Calculated properties

At the r2SCAN level, Zr2Co in No. 140 shows an elastic constant C33 of 179.0 GPa, an elastic constant C44 of 31.49 GPa and a Poisson's ratio (Hill average) of 0.404. At the PET-OMat-S (machine-learned potential) level, the neutral nickel vacancy in nickel carbodiimide in No. 63 (32-atom supercell, referenced to the pure elements) shows a defect formation energy of 0.9 eV. According to r²SCAN+rVV10, Mg4ZnGa in No. 123 has a density of states within about 0.2 eV of the Fermi level of 0.359 states/eV per atom. At the PBEsol level, In substituting for Si in Ag3SiF7 in Cm (1 in 4) shows a lattice constant a of 8.522 Å, a lattice constant b of 7.152 Å, a lattice constant c of 5.805 Å, a mean distance from the doped site to its 6 nearest neighbours of 2.088 Å and a change in volume per atom of 0.266 %. At the HSE06 level, indium substituting for scandium in wolframite-type scandium niobate (1 out of 4) shows a substitution energy of 5.5 eV. At the r2SCAN level, the (1 0 0) surface plane of Ga4GeSb2Te in No. 121 (12.1-Å-thick slab) shows a surface energy of 0.8 J/m². According to HISS, the (1 0 0) surface plane of RuAsSe in No. 14 (11.2-Å-thick slab) has an electron affinity of 4.8 eV. According to r2SCAN, hafnium substituting for scandium in ScTaCr4 in No. 216 (1 out of 4) has a density of states within about 0.4 eV of the Fermi level of 0.564 states/eV per atom. At the GFN1-xTB (tight binding) level, Ru substituting for Si in diamond cubic Si in Fd-3m (1 in 54) shows a theoretical gap between filled and empty levels of 0.145 eV. At the PBEsol level, the (11-20) surface of Pb2CdSTe2 in P-3m1 (4.3 Å film) shows an ionization potential of 5.0 eV. According to HSE06, Pd3Al in No. 140 (remark: doubtful: it includes the strain energy of another functional's geometry) has an energy of formation of -0.8 eV per atom. At the r2SCAN level, Mg4Ag3Ga in No. 123 shows a volume of 18 Å³ per atom. At the PBEsol level, Be3Zn2CdSe3Te3 in No. 157 shows a mean electronic relative permittivity of 7.440 and a long-wavelength refractive index (mean over directions) of 2.728. At the HSE06 level, the (110) surface of Sc5Co4Ga in P4/mmm (8.8 Å film) shows a net moment of 0.2 μB per atom. At the BEEF-vdW level, the (11-20) surface of Ti2NbAl3 in P-3m1 (6.8 Å film) shows a density of states within about 0.2 eV of the Fermi level of 1.001 states/eV per atom. At the optB88-vdW level, Ta6InSn in Pm-3 (remark: doubtful: the cell and its end members may not have kept one structure) shows an energy of mixing from Ta3Sn and Ta3In in the Pm-3n structure of 4.380 meV/atom. According to LDA, bismuth substituting for germanium in a sheet of Ge2PtSe2Te2 (1 out of 10) has a theoretical gap between filled and empty levels of 0.000 eV. At the vdW-DF3-opt2 level, the (1 0 0) surface plane of LaAgCuGe2 in No. 119 (4.3-Å-thick slab) (remark: doubtful: it includes the strain energy of another functional's geometry) shows a surface energy of 1.3 J/m². At the r²SCAN+SOC level, the (1 1 0) surface plane of AuAgIn in No. 107 (10.1-Å-thick slab) shows a density of states within about 0.2 eV of the Fermi level of 0.295 states/eV per atom. At the HSE06 level, the (1 0 0) surface plane of CaMgCu in No. 129 (4.2-Å-thick slab) shows a work function of 2.8 eV. At the r2SCAN level, a neutral Ru vacancy in Ru2GaP in P4/mmm (32-atom cell) (remark: doubtful: the average over energy may be far from the value at the Fermi level itself, and can even change the other way) shows a density of states within about 0.4 eV of the Fermi level of 0.295 states/eV per atom. At the vdW-DF3-opt1 level, the (0 1 0) surface plane of Nb2IrPdSi2 in No. 26 (22.0-Å-thick slab) shows a work function of 4.6 eV. At the HSE06 level, the (1 1 0) surface plane of Sr2Ru3O8 in No. 12 (10.8-Å-thick slab) shows a largest spin moment on one atom of 1.327 μB. At the r2SCAN level, cobalt substituting for titanium in NiAs-type titanium monosulfide (1 out of 18) shows a spin polarisation near the Fermi level of 1.54 % and a largest spin moment on one atom of 1.885 μB.